trigonal Ta2Nb3HfC6 (P3m1, No. 156) | HSE (remark: doubtful: it includes the strain energy of another functional's geometry) | formation energy -0.78 eV per atom
Sr2Mg2HfScPd4 (C222) | optPBE-vdW | formation energy -0.60 eV per atom
LaRu2GeP (I4mm) | SevenNet-0 (machine-learned potential) | minimum optical phonon frequency ω_min at the Γ point (imaginary modes negative) 61.75 cm⁻¹
rhombohedral Ga3AlP2Sb2 (R3m, No. 160), uniaxially strained by +2.4% along [11-20] | PET-OMAD-S (machine-learned potential) (remark: without LO-TO splitting) | highest optical phonon frequency at Γ 413 cm⁻¹
tetragonal Ti2Co (I4/mcm, No. 140) | HSE | formation energy -0.06 eV per atom
tetragonal RbKLi2Se2 (P4mm, No. 99) | PET-OMat-S+D3(BJ) (machine-learned potential) | elastic stiffness constant C44 11.69 GPa | Poisson's ratio (Voigt–Reuss–Hill average) 0.246 | polycrystalline longitudinal sound velocity 3.746 km s⁻¹ | transverse wave speed c_T in a polycrystalline solid 2.173 km s⁻¹ | Θ_D (elastic) 247.4 K
monoclinic Ba2Sn3O8 (C2/m, No. 12), ε_biax = +1.5% in the (001) plane, all other strains zero | r2SCAN+D3(BJ)-ATM | strain energy 4.925 meV per atom | average in-plane stress (σ_xx + σ_yy)/2 (tensile > 0) 3.159 GPa
rhombohedral Pb3SiO8 (R-3, No. 148) | AM05 (remark: doubtful: it includes the strain energy of another functional's geometry) | formation energy -1.10 eV per atom